First-principles data

- ZnCdGaAl3O8 [R3m], +0.75% biaxial strain in the (0001) plane: r2SCAN mh* (harmonic average over directions) 1.680 m_0
- KLaZr₂O₆ [I4̄2m], (001) biaxial strain, ε = -3.6%: HSE06@PBE (remark: doubtful: the pseudopotential, basis or grid may have caused an error) calculated energy gap 5.97 eV
- AuCu2Sn3 [Cm], -1.5% biaxial strain in the (001) plane: PBE near-Fermi-level density of states (DOS, window half-width ≈ 0.4 eV) 0.375 states/eV per atom, ΔE vs. the undeformed cell 3.215 meV atom⁻¹, average in-plane normal stress (+ tensile, − compressive) -1.768 GPa
- PbCd5S2Se4 [Cm]: PBEsol calculated energy gap 0.69 eV
- SnMoS4 [P-6m2]: LDA (remark: doubtful: it includes the strain energy of another functional's geometry) formation enthalpy -0.56 eV/atom
- Zr₆Co₇Al₁₆ [Fm3̄m]: PET-MAD-S 1.6 (machine-learned potential) V/N 14.8 Å^3/atom
- B2 RuAl [Pm-3m], -1.6% uniaxial strain along [001]: PET-MAD-S 1.6 (machine-learned potential) ΔE vs. the undeformed cell 2.534 meV atom⁻¹, longitudinal stress in uniaxial tension (+) or compression (−) -3.881 GPa
- Fe₂CoAl [P4/mmm]: EAM (force field) (remark: doubtful: it relaxed to a cell whose proportions differ from the given one's by over 8%) second-order elastic constant C44 89.90 GPa, Poisson's ratio (Voigt–Reuss–Hill average) 0.314, longitudinal wave velocity of the polycrystalline aggregate 5.548 km/s, transverse elastic wave velocity in the polycrystal 2.889 km/s, θD from elastic constants 415.8 K